Simulation summary

Calculations on rhombohedral YScSe2 (R-3m, #166) with PBEsol yield an E_compound − E_competing phases of 29 meV atom⁻¹.
Calculations on TlRh5S8 (C2/m) with r2SCAN (remark: with spin-orbit coupling) yield an E_compound − E_competing phases of 33 meV atom⁻¹.
Calculations on tetragonal Ru4OsGa5Al5 (I4, #79) with r2SCAN yield an E_compound − E_competing phases of 41 meV atom⁻¹ and a total density of states (TDOS) at EF of 0.04 per eV per atom.
Calculations on Ti2Nb2In (I4/mmm) with r2SCAN yield an E_compound − E_competing phases of -8 meV atom⁻¹ and a total density of states (TDOS) at EF of 0.90 per eV per atom.
Calculations on rhombohedral K2Cd2W2Te4I3Cl3 (R3, #146) with r²SCAN+rVV10 (remark: with spin-orbit coupling) yield an E_compound − E_competing phases of 76 meV atom⁻¹.
Calculations on hexagonal TaAu2 (P6/mmm, #191) with r²SCAN+rVV10 yield an E_compound − E_competing phases of 29 meV atom⁻¹ and a total density of states (TDOS) at EF of 0.27 per eV per atom.
Calculations on MgTi2ZnAl4 (Pmmm) with r2SCAN yield an E_compound − E_competing phases of 36 meV atom⁻¹ and a total density of states (TDOS) at EF of 0.32 per eV per atom.
With r²SCAN+rVV10, we obtain for trigonal BaCa6Mg3Sn2Si6O24 (P-3, #147) an E_compound − E_competing phases of 55 meV atom⁻¹.
With r2SCAN, we obtain for rhombohedral AuInO2 (R-3m, #166) (remark: with spin-orbit coupling) an E_compound − E_competing phases of 37 meV atom⁻¹.
With r2SCAN, we obtain for rhombohedral TmTa5B12 (R-3m, #166) an E_compound − E_competing phases of 45 meV atom⁻¹ and a total density of states (TDOS) at EF of 0.25 per eV per atom.
Calculations on tetragonal CsGaSnTe4 (P4/n, #85) with r²SCAN+rVV10 yield an E_compound − E_competing phases of 26 meV atom⁻¹.
With r²SCAN+rVV10, we obtain for trigonal Al7Sn2GeSiSb7 (P3m1, #156) an E_compound − E_competing phases of 37 meV atom⁻¹ and a crystal binding energy relative to isolated atoms of 3.57 eV/atom.
With r2SCAN, we obtain for tetragonal LiCaTiTaO6 (P42/n, #86) an E_compound − E_competing phases of 25 meV atom⁻¹.
Calculations on Sc3C4 (I4/m) with r2SCAN yield an E_compound − E_competing phases of 40 meV atom⁻¹ and a total density of states (TDOS) at EF of 0.30 per eV per atom.
With r2SCAN, we obtain for Sc4Zr2Si6O19N2 (C2/m) an E_compound − E_competing phases of 51 meV atom⁻¹.
Calculations on monoclinic Bi2Ti3O9 (P21/m, #11) with r²SCANh (remark: with spin-orbit coupling) yield an E_compound − E_competing phases of 53 meV atom⁻¹.
With r²SCAN+U+rVV10, we obtain for monoclinic CuSeCl5 (C2, #5) an E_compound − E_competing phases of 100 meV atom⁻¹.
With r²SCAN+rVV10, we obtain for monoclinic RuAsSe (Pc, #7) an E_compound − E_competing phases of 29 meV atom⁻¹.